Calculated properties

With PBEsol on HSE06 geometries, we obtain for an O-for-As substitution in zinc-blende GaAs (0 charge state, S = 1/2, near-C3v symmetry) (remark: this charge is never the stable one) a net spin on all the As atoms of 0.35 electrons, a net spin on all the Ga atoms of 0.56 electrons and a net spin on all the O atoms of 0.08 electrons.